DFT results

- Cs2AuAs (cesium gold arsenide) (#63): PBEsol lowest ω_opt(Γ) (< 0 if imaginary) 32.81 1/cm
- HfO2 (hafnium dioxide) (#31): PBEsol lowest ω_opt(Γ) (< 0 if imaginary) 119.1 1/cm, direction-averaged lattice contribution to the thermal conductivity at 300 K 14.22 W/m-K, directionally averaged lattice thermal conductivity at 300 K without isotope scattering 14.27 W/m-K; vs experiment: HfO2 (phase not stated): thermal conductivity 1.14 W/(m K) (298 to 698 K)
- B4P3Sb (P3m1), +1% uniaxial strain along [1-100]: BEEF-vdW (remark: doubtful: the smearing may have much effect on the result) lowest ω_opt(Γ) (< 0 if imaginary) 106.0 1/cm
- KNa2P (Fm-3m): PET-OMat-S (machine-learned potential) lowest ω_opt(Γ) (< 0 if imaginary) 113.3 1/cm
- LaPdMnGe2 (lanthanum palladium manganese germanide) (#119), at 20 GPa: PBEsol lowest ω_opt(Γ) (< 0 if imaginary) 104.6 1/cm
- ScSbNi2O6 (R3), -1% biaxial strain in the (11-20) plane: r2SCAN (remark: not the ground state) lowest ω_opt(Γ) (< 0 if imaginary) 179.1 1/cm
- In3SbTe2 (indium antimony telluride) (#71): PET-OMAD-S (machine-learned potential) lowest ω_opt(Γ) (< 0 if imaginary) 38.99 1/cm
- LiZnPO4 (lithium zinc orthophosphate) (#82), +0.5% uniaxial strain along [100]: r2SCAN lowest ω_opt(Γ) (< 0 if imaginary) 172.6 1/cm, one-third of the trace of the high-frequency dielectric tensor 2.593, polarization-averaged long-wavelength refractive index 1.610
- Al4PAs3 (#160): r2SCAN lowest ω_opt(Γ) (< 0 if imaginary) 65.18 1/cm, direction-averaged lattice contribution to the thermal conductivity at 300 K 62.15 W/m-K, lattice thermal conductivity perpendicular to the c axis at 300 K 70.11 W/m-K, directionally averaged lattice thermal conductivity at 300 K without isotope scattering 62.15 W/m-K
- intermetallic VNi5 (#65): MACE-MPA-0 (machine-learned potential) lowest ω_opt(Γ) (< 0 if imaginary) 149.9 1/cm
- Cs2SrCaCl6 (cesium strontium calcium chloride) (#225): PBEsol lowest ω_opt(Γ) (< 0 if imaginary) -44.42 1/cm, one-third of the trace of the high-frequency dielectric tensor 2.741, polarization-averaged long-wavelength refractive index 1.656, optical birefringence (extraordinary minus ordinary) 0.000
- CdHg3O4 (cadmium mercury oxide) (#6), +1% biaxial strain in the (010) plane: HSE06+D3(BJ) lowest ω_opt(Γ) (< 0 if imaginary) 27.53 1/cm
- intermetallic HfPtAu2 (#123): r2SCAN lowest ω_opt(Γ) (< 0 if imaginary) 28.00 1/cm
- NaAcSbH (P-6m2): rVV10 lowest ω_opt(Γ) (< 0 if imaginary) 65.27 1/cm
- Cu3AsS4 (#215), +2.4% biaxial strain in the (001) plane, other dimensions held: r2SCAN lowest ω_opt(Γ) (< 0 if imaginary) 80.50 1/cm
- L12 TaIr3 (Pm-3m), at 2 GPa: LDA lowest ω_opt(Γ) (< 0 if imaginary) 133.4 1/cm
- MoSiGe (#153), at 6 GPa: HSE06 lowest ω_opt(Γ) (< 0 if imaginary) 161.9 1/cm
- ScZr4Cd (Cmmm): PET-MAD-S 1.6 (machine-learned potential) lowest ω_opt(Γ) (< 0 if imaginary) 98.22 1/cm
- CaMgSi2N4 (#82): PBEsol lowest ω_opt(Γ) (< 0 if imaginary) 195.7 1/cm, one-third of the trace of the high-frequency dielectric tensor 4.907, polarization-averaged long-wavelength refractive index 2.215, optical birefringence (extraordinary minus ordinary) 0.027
- intermetallic MoPt2 (#71), -0.8% biaxial strain in the (100) plane: r2SCAN lowest ω_opt(Γ) (< 0 if imaginary) 111.3 1/cm
- CdSc2O (R3m): MACE-MPA-0 (machine-learned potential) lowest ω_opt(Γ) (< 0 if imaginary) 84.04 1/cm
- α-AgGaO2 (R-3m), +1.5% shear strain between [11-20] and [0001]: PET-OMAD-S+D3(BJ) (machine-learned potential) lowest ω_opt(Γ) (< 0 if imaginary) 75.99 1/cm
- Li2AgAuTiS4 (I222): PBEsol lowest ω_opt(Γ) (< 0 if imaginary) 26.87 1/cm, one-third of the trace of the high-frequency dielectric tensor 6.423, polarization-averaged long-wavelength refractive index 2.534
- KBaSeBr (P4/mmm): PBEsol lowest ω_opt(Γ) (< 0 if imaginary) 44.76 1/cm, one-third of the trace of the high-frequency dielectric tensor 4.058, direction-averaged lattice contribution to the thermal conductivity at 300 K 3.886 W/m-K, lattice thermal conductivity perpendicular to the c axis at 300 K 4.116 W/m-K, κL,c(300 K) 3.426 W/m-K, directionally averaged lattice thermal conductivity at 300 K without isotope scattering 3.934 W/m-K
- In2Te (indium telluride) (#12), -3% biaxial strain in the (001) plane: r2SCAN lowest ω_opt(Γ) (< 0 if imaginary) 25.79 1/cm
- AlBN2 (#31), at 4 GPa: PBEsol lowest ω_opt(Γ) (< 0 if imaginary) 279.4 1/cm, direction-averaged lattice contribution to the thermal conductivity at 300 K 89.72 W/m-K, directionally averaged lattice thermal conductivity at 300 K without isotope scattering 91.89 W/m-K
- GaAl4As4Sb (I-4m2): PET-MAD-S 1.6 (machine-learned potential) lowest ω_opt(Γ) (< 0 if imaginary) 60.53 1/cm
- wurtzite gallium(III) nitride (#186), +4.5% shear strain between [1-100] and [11-20]: GFN1-xTB (tight binding) lowest ω_opt(Γ) (< 0 if imaginary) 96.72 1/cm
- NaHSe (sodium hydroselenide) (#40): PBEsol lowest ω_opt(Γ) (< 0 if imaginary) 48.77 1/cm, one-third of the trace of the high-frequency dielectric tensor 2.954, polarization-averaged long-wavelength refractive index 1.719
- TiSn2S3Se3 (#156): HSE06+D3(BJ) lowest ω_opt(Γ) (< 0 if imaginary) 25.86 1/cm
- intermetallic Zr5NbAu2 (#115): PET-OMat-S (machine-learned potential) lowest ω_opt(Γ) (< 0 if imaginary) 81.49 1/cm
- NiAlP (nickel aluminum phosphide) (#216): BLYP lowest ω_opt(Γ) (< 0 if imaginary) 212.5 1/cm